DFT results

crystal	space group	case	functional	result
Ge3CO8	C2	-	r²SCAN	softest optical mode frequency at q = 0 (negative if unstable) 53.52 cm-1; relative permittivity εr (electronic contribution, averaged over directions) 2.511; static refractive index n(0) averaged over directions 1.585
NiCu2SiO4	P2/m	-	MACE-MPA-0 (machine-learned potential)	softest optical mode frequency at q = 0 (negative if unstable) 99.53 cm-1
ScYC	P2/m	+1.6% uniaxial strain parallel to [010]	PBEsol	softest optical mode frequency at q = 0 (negative if unstable) 128.4 cm-1
ScHf2N3	P-3m1	-	HSE06	softest optical mode frequency at q = 0 (negative if unstable) 109.6 cm-1
V2Ta Laves phase	Fd-3m	under biaxial strain of +0.8% in the (111) plane	HISS	softest optical mode frequency at q = 0 (negative if unstable) -43.60 cm-1
cubic ZrCaF6	-	under biaxial strain of +1.6% in the (001) plane	r²SCAN	softest optical mode frequency at q = 0 (negative if unstable) 45.97 cm-1; relative permittivity εr (electronic contribution, averaged over directions) 1.880; static refractive index n(0) averaged over directions 1.371; birefringence n∥ − n⊥ relative to the optic axis 0.000
Ta2HfO7	Pa-3	-	PBEsol	softest optical mode frequency at q = 0 (negative if unstable) 39.89 cm-1; relative permittivity εr (electronic contribution, averaged over directions) 3.293; static refractive index n(0) averaged over directions 1.815; birefringence n∥ − n⊥ relative to the optic axis 0.000
Ge3As4	P-43m	-	PBEsol	softest optical mode frequency at q = 0 (negative if unstable) 68.63 cm-1
NaPbH	P21/m	-	r²SCAN	softest optical mode frequency at q = 0 (negative if unstable) 62.86 cm-1
Ba2Sr3Pd	Immm	-2.4% biaxial strain in the (001) plane	PBEsol	softest optical mode frequency at q = 0 (negative if unstable) 29.79 cm-1
Sn3HgPb2Se6	C2/m	-3% uniaxial strain parallel to [010]	PBEsol	softest optical mode frequency at q = 0 (negative if unstable) 28.35 cm-1
Ag2ZnPbTe4	I-42m	at 3 GPa	HSE06	softest optical mode frequency at q = 0 (negative if unstable) 24.18 cm-1
InPd2Li	Fm-3m	-	r²SCAN	softest optical mode frequency at q = 0 (negative if unstable) 120.1 cm-1
TaNO	C2/m	-0.8% biaxial strain in the (001) plane	r²SCAN	softest optical mode frequency at q = 0 (negative if unstable) 78.20 cm-1; relative permittivity εr (electronic contribution, averaged over directions) 6.689; static refractive index n(0) averaged over directions 2.586
BaSr2Zn3O6	C2	at 1.5 GPa	r²SCAN	softest optical mode frequency at q = 0 (negative if unstable) 57.10 cm-1; relative permittivity εr (electronic contribution, averaged over directions) 3.727; static refractive index n(0) averaged over directions 1.931
SnAuSb	F-43m	-	r²SCAN	softest optical mode frequency at q = 0 (negative if unstable) 76.06 cm-1